DFT results

Task: estimate the r2SCAN result for WBeO4 (No. 216).
Answer: electron self-trapping energy 0.92 eV, electron polaron level depth (E_CBM − ε_pol) 2.36 eV and depth of the self-trapped electron level on W 2.36 eV